First-principles data

Within r2SCAN, Ga solute at the Σ7(21-30)[0001] STGB in hcp Ru (substituting for Ru 1.1 Å from the boundary plane, one solute atom per 0.61 nm²) (remark: this method missed its lab check) is found to have an impurity segregation energy with respect to the substitutional position in bulk Ru (negative = attractive) of -0.47 eV.